Computed values

Calculations on Cu₂SiSe₃ (space group Cm) (Cm-type order, 50% pairs of dissimilar atoms) with rSCAN yield a reflectance at 589 nm of 30.43 %, a refractive index at 589 nm of 3.180, an extinction coefficient at 589 nm of 0.900, a refractive index at 193 nm of 2.180 and an extinction coefficient at 193 nm of 1.997.
Calculations on Ta2Ni7 (space group C2/m) with DFT (PBEsol) yield a reflectance at 589 nm of 59.74 %, a refractive index at 589 nm of 3.393, an extinction coefficient at 589 nm of 3.796, a refractive index at 193 nm of 1.003 and an extinction coefficient at 193 nm of 2.245.
With r2SCAN meta-GGA, we obtain for Pd₂In₃ (space group P-3m1) a reflectance at 589 nm of 57.61 %, a refractive index at 589 nm of 2.861, an extinction coefficient at 589 nm of 3.477, a refractive index at 193 nm of 1.210 and an extinction coefficient at 193 nm of 1.823.
Calculations on Ga₂B₂N₃As (space group P3m1) (P = 6 GPa) with LAK yield a reflectance at 589 nm of 70.95 %, a refractive index at 589 nm of 0.884, an extinction coefficient at 589 nm of 2.937, a refractive index at 193 nm of 1.440 and an extinction coefficient at 193 nm of 1.746.
Calculations on MoCo4Cu (space group I422) with DFT-LDA yield a reflectance at 589 nm of 59.44 %, a refractive index at 589 nm of 3.741, an extinction coefficient at 589 nm of 3.796, a refractive index at 193 nm of 1.187 and an extinction coefficient at 193 nm of 2.149.
With DFT (PBEsol), we obtain for MoO3 (space group P6/mmm) a reflectance at 589 nm of 38.08 %, a refractive index at 589 nm of 3.902, an extinction coefficient at 589 nm of 1.085, a refractive index at 193 nm of 2.232 and an extinction coefficient at 193 nm of 2.495. In the lab, MoO3 (Pnma) shows a refractive index of 2.3.
With r2SCAN meta-GGA, we obtain for Sr₂CdAg₄Ga₃ (space group P-4m2) a reflectance at 589 nm of 73.23 %, a refractive index at 589 nm of 1.340, an extinction coefficient at 589 nm of 3.814, a refractive index at 193 nm of 1.000 and an extinction coefficient at 193 nm of 1.637.
With r2SCAN meta-GGA, we obtain for SrMg₂Ni (space group Cmcm) a reflectance at 589 nm of 61.87 %, a refractive index at 589 nm of 1.925, an extinction coefficient at 589 nm of 3.412, a refractive index at 193 nm of 0.796 and an extinction coefficient at 193 nm of 1.186.
With DFT (PBEsol), we obtain for V₄Mo₃Rh (space group P4/mmm) a reflectance at 589 nm of 63.96 % and a refractive index at 193 nm of 0.782.
With r2SCAN meta-GGA, we obtain for NiAgAl₄ (space group P3m1) a reflectance at 589 nm of 71.03 %, a refractive index at 589 nm of 2.594, an extinction coefficient at 589 nm of 4.785, a refractive index at 193 nm of 0.626 and an extinction coefficient at 193 nm of 2.129.
With DFT (PBEsol), we obtain for Rb₃RuH₆ (space group Fm-3m) (P = 3 GPa) a reflectance at 589 nm of 11.62 %, a refractive index at 589 nm of 2.035, an extinction coefficient at 589 nm of 0.011, a refractive index at 193 nm of 1.428 and an extinction coefficient at 193 nm of 1.039.
With r2SCAN meta-GGA, we obtain for NbInF₃ (space group Pm-3m) (remark: doubtful: a missing or small moment may come from starting with too little spin, or none) a reflectance at 589 nm of 47.69 %, a refractive index at 589 nm of 0.568, an extinction coefficient at 589 nm of 1.372, a refractive index at 193 nm of 1.363 and an extinction coefficient at 193 nm of 0.473.
With SCAN+rVV10, we obtain for beta-PbO₂ (space group P4₂/mnm) (ε_biax = +2% in the (001) plane) a reflectance at 589 nm of 20.29 %, a refractive index at 589 nm of 2.444, an extinction coefficient at 589 nm of 0.635, a refractive index at 193 nm of 1.737 and an extinction coefficient at 193 nm of 0.810. Experimentally, unstrained PbO2 (P42/mnm) has a refractive index of 2.3 (at 589 nm).
With HSE06+BSE, we obtain for MgGa2HfO6 (space group R3) a reflectance at 589 nm of 11.77 % and a refractive index at 589 nm of 2.044.
With DFT-LDA, we obtain for Sc2Ag (space group I4/mmm) a reflectance at 589 nm of 57.12 %, a refractive index at 589 nm of 1.924, an extinction coefficient at 589 nm of 3.066, a refractive index at 193 nm of 1.637 and an extinction coefficient at 193 nm of 2.631.
Calculations on Cd5HgO6 (space group C2/m) (-0.8% biaxial strain in the (001) plane) with DFT (PBEsol) yield a reflectance at 589 nm of 24.00 %, a refractive index at 589 nm of 2.769, an extinction coefficient at 589 nm of 0.606, a refractive index at 193 nm of 1.826 and an extinction coefficient at 193 nm of 1.262.
Calculations on Pd₃Sn (space group P6₃/mmc) with r2SCAN meta-GGA yield a reflectance at 589 nm of 63.16 %, a refractive index at 589 nm of 2.526, an extinction coefficient at 589 nm of 3.872, a refractive index at 193 nm of 1.508 and an extinction coefficient at 193 nm of 1.686.
With DFT (PBEsol), we obtain for Sr₆CTeCl₆ (space group P4/mmm) a reflectance at 589 nm of 12.97 %, a refractive index at 589 nm of 1.973, an extinction coefficient at 589 nm of 0.478, a refractive index at 193 nm of 2.014 and an extinction coefficient at 193 nm of 0.949.
With r2SCAN meta-GGA, we obtain for Sr₂ZnAg₄Ga₃ (space group P-4m2) a reflectance at 589 nm of 73.48 %, a refractive index at 589 nm of 1.369, an extinction coefficient at 589 nm of 3.878, a refractive index at 193 nm of 1.040 and an extinction coefficient at 193 nm of 1.605.
With r2SCAN meta-GGA, we obtain for InB₄P₃Sb₂ (space group R3m) a reflectance at 589 nm of 32.69 %, a refractive index at 589 nm of 3.664, an extinction coefficient at 589 nm of 0.150, a refractive index at 193 nm of 1.851 and an extinction coefficient at 193 nm of 2.947.
With r2SCAN meta-GGA, we obtain for Mg₄IrPtAl₂ (space group P-6m2) (P = 4 GPa) a reflectance at 589 nm of 43.28 %, a refractive index at 589 nm of 2.850, an extinction coefficient at 589 nm of 2.297, a refractive index at 193 nm of 1.320 and an extinction coefficient at 193 nm of 1.728.
Calculations on MgV2O6 (space group C2/m) with r2SCAN meta-GGA (remark: doubtful: two programs disagree under PBEsol) yield a reflectance at 589 nm of 15.88 % and an extinction coefficient at 193 nm of 1.325.
With DFT (PBEsol), we obtain for Al4N2AsSb (space group P-4m2) (on the lattice of Ga4N2AsSb) (remark: doubtful) a reflectance at 589 nm of 17.58 % and a refractive index at 589 nm of 1.937.
Calculations on BaAu₂Al₂ (space group I4/mmm) (P = 0.5 GPa) with r2SCAN meta-GGA yield a reflectance at 589 nm of 66.96 %, a refractive index at 589 nm of 1.597, an extinction coefficient at 589 nm of 3.549, a refractive index at 193 nm of 1.159 and an extinction coefficient at 193 nm of 1.766.
With rev-vdW-DF2, we obtain for TiSnPtSe₆ (space group P3m1) (under uniaxial strain of +2% in the [1-100] direction, other dimensions fixed) a reflectance at 589 nm of 45.82 %, a refractive index at 589 nm of 3.434, an extinction coefficient at 589 nm of 2.386, a refractive index at 193 nm of 1.367 and an extinction coefficient at 193 nm of 2.188.
Calculations on Pb₂TcO₄ (space group I4/mmm) with DFT (PBEsol) yield a reflectance at 589 nm of 27.71 %, a refractive index at 589 nm of 2.773, an extinction coefficient at 589 nm of 1.053, a refractive index at 193 nm of 1.855 and an extinction coefficient at 193 nm of 1.865.
Calculations on MgCd3Se2Te2 (space group Cmm2) with r2SCAN0 yield a reflectance at 589 nm of 17.56 %, a refractive index at 589 nm of 2.443, a refractive index at 193 nm of 2.706 and an extinction coefficient at 193 nm of 2.030.
With r2SCAN meta-GGA, we obtain for Ni2AgSn (space group Amm2) a reflectance at 589 nm of 50.06 %, a refractive index at 589 nm of 2.232, an extinction coefficient at 589 nm of 2.726, a refractive index at 193 nm of 1.465 and an extinction coefficient at 193 nm of 1.992.
With rev-vdW-DF2, we obtain for Ta₃SBr₇ (space group Cm) (under uniaxial strain of +3% in the [010] direction, other dimensions fixed) a reflectance at 589 nm of 24.31 %, a refractive index at 589 nm of 2.911, an extinction coefficient at 589 nm of 0.296, a refractive index at 193 nm of 2.497 and an extinction coefficient at 193 nm of 1.718.
Calculations on Nb5Ta4Co (space group P4/mmm) (on the lattice of Nb5Mo4Co) with DFT (PBEsol) yield a reflectance at 589 nm of 66.38 %, a refractive index at 589 nm of 2.573, an extinction coefficient at 589 nm of 4.225, a refractive index at 193 nm of 1.281 and an extinction coefficient at 193 nm of 3.277.
With DFT (PBEsol), we obtain for Ba₂CoSeO₆ (space group Fm-3m) a reflectance at 589 nm of 37.61 %, a refractive index at 589 nm of 1.669, an extinction coefficient at 589 nm of 1.891, a refractive index at 193 nm of 1.896 and an extinction coefficient at 193 nm of 0.599.
Calculations on W₂Si (space group P-31m) (ε_biax = +1% in the (0001) plane) with r2SCAN meta-GGA yield a reflectance at 589 nm of 49.62 %, a refractive index at 589 nm of 4.456, an extinction coefficient at 589 nm of 2.369, a refractive index at 193 nm of 1.639 and an extinction coefficient at 193 nm of 2.682.